Calculated properties

| Formula | Space group | System | Theory | Remark | Substitutional energy [eV] |
|---|---|---|---|---|---|
| hexagonal HfPdSn | P6₃mc | substitutional scandium on the hafnium site, 1-in-12 replacement | MACE-MPA-0 (machine-learned potential) | - | -0.55 |
| orthorhombic TaCoSi | Pnma | substitutional niobium on the tantalum site, 1-in-8 replacement | PET-OMat-S (machine-learned potential) | - | -0.06 |
| Pb2CdSnTe4 | P4mm | P substituting for Te (next to 1 Cd, 1 Pb and 4 Sn), 1 in 16 | DFT-LDA | - | 1.23 |
| trigonal HgZn₂S₂Se | P3m1 | substitutional silver on the mercury site, 1-in-4 replacement | DFT (r2SCAN) | - | 0.69 |
| rhombohedral Sc₂Cu₃Ga | R-3m | substitutional silicon on the gallium site, 1-in-4 replacement | DFT (PBEsol) | - | -0.47 |
| Ca2Mg3Ir | P63/mmc | Zr substituting for Ca, 1 in 12 | hybrid DFT (HSE06) | - | -0.01 |
| rhombohedral Al₆C₃N₂ | R-3m | substitutional tellurium on the nitrogen site, 1-in-8 replacement | r2SCAN+D4 | - | 6.50 |
| stannite CZGS | I-42m | substitutional vanadium on the zinc site, 1-in-4 replacement | DFT (r2SCAN) | - | 0.50 |
| ZnAl2Se3Te | P1 | Ag substituting for Zn, 1 in 5 | hybrid DFT (HSE06) | - | 1.95 |
| tetragonal Mn₂Al | I4/mmm | substitutional rhenium on the manganese site, 1-in-18 replacement | optB88-vdW | doubtful: it includes the strain energy of another functional's geometry | 0.26 |
| Hf4Co7Si6 | Im-3m | Al substituting for Co (6-fold site), 1 in 14 | SevenNet-l3i5 (machine-learned potential) | - | 0.37 |
| tetragonal MgAgZn₂ | I4/mmm | substitutional aluminum on the zinc site, 1-in-16 replacement | SOGGA | doubtful: it includes the strain energy of another functional's geometry | 0.19 |
| monoclinic Ta₅WC₆ | C2/m | substitutional germanium on the carbon site (next to 4 Ta and 2 W), 1-in-18 replacement | hybrid DFT (HSE06) | doubtful: it includes the strain energy of another functional's geometry | 3.86 |
| triclinic Si₅CGe₄ | P1 | substitutional antimony on the germanium site (site 4 of 4), 1-in-12 replacement | hybrid DFT (HSE06) | - | 1.09 |
| Hf2TiGeO8 | Cmmm | Si substituting for Ge, 1 in 4 | DFT (PBEsol) | doubtful: two programs disagree under PBEsol | -2.40 |
| orthorhombic Sr₈MgIn₂ | Immm | substitutional tin on the indium site, 1-in-6 replacement | r2SCAN+SOC | doubtful: it includes the strain energy of another functional's geometry | -0.57 |
| orthorhombic NaC (sodium carbide) | Immm | substitutional lithium on the sodium site, 1-in-16 replacement | AM05 | doubtful: it includes the strain energy of another functional's geometry | -0.18 |
| trigonal RbFeS₂O₈ | P-3 | substitutional nitrogen on the oxygen site (4-fold site), 1-in-24 replacement | DFT-LDA | not the ground state; doubtful: it includes the strain energy of another functional's geometry | 5.14 |
| orthorhombic Pt₃B | P222₁ | substitutional aluminum on the boron site, 1-in-8 replacement | DFT (PBEsol) | - | 0.25 |
| tetragonal Mn₂Au₃Al | P4mm | substitutional cadmium on the gold site (next to 4 Al, 1 Au and 5 Mn), 1-in-12 replacement | r2SCAN+rVV10 | doubtful: it includes the strain energy of another functional's geometry | 1.18 |
| monoclinic Cd₃HgS₃Se | Cm | substitutional gold on the mercury site, 1-in-4 replacement | r2SCAN+D3(BJ) | doubtful: it includes the strain energy of another functional's geometry | 1.45 |
| rhombohedral Pt₃Ag₅ | R-3m | substitutional gold on the silver site (site 1 of 3), 1-in-20 replacement | hybrid DFT (HSE06) | - | 0.00 |
| α-Ga2O3 | R-3c | Pd substituting for Ga, 1 in 16 | DFT (PBEsol) | - | 4.71 |
| orthorhombic Ge₇C | Pmm2 | substitutional manganese on the germanium site (site 1 of 5), 1-in-56 replacement | BEEF-vdW | doubtful: it includes the strain energy of another functional's geometry | 1.14 |